First-principles data

formula; system; functional; remark; energy with respect to 0.75 rutile TiO2 + 0.25 rutile GeO2 [meV per formula unit]
a (101) superlattice of rutile TiO2 and GeO2; 3 and 1 cation planes in turn, stress-free; PBEsol; not checked against measurements; 49.9